DFT results

Task: estimate the r2SCAN meta-GGA result for Lu2MnCo5B2 (P4/mbm).
Answer: volume 11.9 Å³ per atom

Task: estimate the an optimally tuned hybrid with spin-orbit coupling result for triclinic TlCuMg17Cd5S24 (P1).
Answer: computed band gap 2.45 eV

Q: What does r2SCAN meta-GGA give for cubic Ba2BiAlO6 (Fm-3m)?
A: The volume is 13.4 Å³ per atom.

Q: What does r²SCAN+rVV10 give for tetragonal GdCuHg22Cd8S32 (P-42m)?
A: The volume is 25.3 Å³ per atom.

Q: What does r2SCAN meta-GGA give for triclinic NiHf15O32 (P1)?
A: The shear modulus is 101 GPa and the Young's modulus is 262 GPa.

Task: estimate the r2SCAN meta-GGA result for the (0001) surface plane of hexagonal Ta2InC (P63/mmc).
Answer: surface energy 1.90 J/m²

Q: What does r2SCAN meta-GGA give for monoclinic SrCu2HfO4 (P2/c)?
A: The formation energy is -2.37 eV per atom.

Task: estimate the HSE06 with spin-orbit coupling where it matters, averaged at 300 K, over all directions result for orthorhombic ZnBeS2 (Pna21).
Answer: mean hole mass in HSE06 1.06 mₑ

Q: What does HSE06 hybrid DFT give for LiW3Si6 (P4/nmm)?
A: The computed band gap is 0.00 eV.

Q: What does r2SCAN meta-GGA give for the (100) surface plane of orthorhombic LuAgS2 (Pnma)?
A: The surface energy is 0.57 J/m².

Q: What does r²SCAN+rVV10 give for rhombohedral CsScSe2 (R-3m)?
A: The net magnetic moment is 0.00 μB per atom.

Q: What does r2SCAN meta-GGA give for Cs4KSnWO3F9 (Pm)?
A: The bulk modulus is 26 GPa.

Task: estimate the the RPA on the rivals' mixture (on r²SCAN's orbitals) result for trigonal Mg3Ti2N4 (P-3m1).
Answer: energy above the rivals' mixture by the RPA 36 meV per atom

Task: estimate the HSE06 hybrid DFT result for monoclinic NaLiSc2Hf4S12 (Cm).
Answer: computed band gap 1.83 eV

Q: What does r2SCAN meta-GGA give for Zn2Be2Se3S (Pmn21)?
A: The formation energy is -0.91 eV per atom.

Task: estimate the r2SCAN meta-GGA result for the (310) surface of K2MgGe (Cmcm) (remark: perhaps lowered by a distortion).
Answer: surface energy 0.38 J/m²